First-principles data

monoclinic ZrO2 (space group No. 14), complex formed by an oxygen interstitial and interstitial hydrogen, charge +1, on the O site with 3 Zr at 2.05 to 2.16 Å, atom: O with 1 O at 1.49 Å and 3 Zr at 2.21 to 2.23 Å, bonded to the defect's own O | PBEsol ΔSCF on r2SCAN geometries (remark: such values missed their lab check) | ΔEB(O 1s) relative to the same site in the perfect lattice 2.76 eV | O 1s core-level shift with respect to the site-averaged pristine bulk value 2.54 eV
bare Mo(110) surface, Cl atom (bonded to Al, and to Mo of the surface) of intact adsorbed AlMe2Cl, at a coverage of 0.89/nm² | PBEsol ΔSCF on r2SCAN+rVV10 geometries (remark: not checked against measurements; at best metastable, as a reacted form is lower) | core-level Cl 2p3/2 binding-energy shift (relative to Cl bonded to Al in gaseous AlMe2Cl, after adding the adsorbate-free surface's work function) -1.61 eV